PBEsol predicts that KNa2CrO4 (I-42m) (remark: without LO-TO splitting) has an ω_max(Γ) of 802 cm-1. PBEsol gives Y5IrZn4 (P4/mmm, #123) (remark: without LO-TO splitting) an ω_max(Γ) of 199 cm-1. PET-MAD-S 1.6 (machine-learned potential) gives Pd2PtGe2 (Cmc2_1, #36) (remark: without LO-TO splitting) an ω_max(Γ) of 218 cm-1. rVV10 gives InPbClI2 (Cmcm, #63) (remark: without LO-TO splitting) an ω_max(Γ) of 193 cm-1. r2SCAN gives CrIr5 (Amm2, #38) (remark: without LO-TO splitting) an ω_max(Γ) of 263 cm-1. SevenNet-0 (machine-learned potential) gives Sr4ZnIn (P4/mmm, #123) (remark: without LO-TO splitting) an ω_max(Γ) of 91 cm-1. PBEsol gives Y3PtIn3Sn2 (P-62m, #189) (remark: without LO-TO splitting) an ω_max(Γ) of 179 cm-1. rVV10 predicts that Sb3AsSe6 (P2_1/m, #11) (remark: without LO-TO splitting) has an ω_max(Γ) of 225 cm-1. PET-OMat-S (machine-learned potential) gives MoNiP (Pnma, #62) (remark: without LO-TO splitting) an ω_max(Γ) of 388 cm-1. PBEsol predicts that Nb6Mo (C2/m, #12) (remark: without LO-TO splitting) has an ω_max(Γ) of 224 cm-1. PBEsol gives TiFe2Co5 (I4/mmm, #139) (remark: without LO-TO splitting) an ω_max(Γ) of 320 cm-1. MACE-MPA-0 (machine-learned potential) predicts that LiAgSO4 (I-4, #82) (remark: without LO-TO splitting) has an ω_max(Γ) of 1010 cm-1.